DFT results

Crystal	Space group	System	Functional	Remark	Result
Ru2PtNiAl4	P4mm, no. 99	-	LAK	doubtful: it includes the strain energy of another functional's geometry	formation energy per atom -0.82 eV per atom
Cu9ZnGa2	P4/mmm, no. 123	-	mTASK	-	optical reflectance for 589 nm light 71.41 %; n(589 nm) 1.152; imaginary refractive index (589 nm) 3.389; n(193 nm) 1.274; imaginary refractive index (193 nm) 1.873
t-LaVO4	-	-1% axial strain in the [100] direction	TPSS	-	electron effective mass m* 1.23 m₀
ZnSc2GeN4	I-42m	on the lattice of ZnGa2GeN4	N12	-	bulk modulus B_0 256 GPa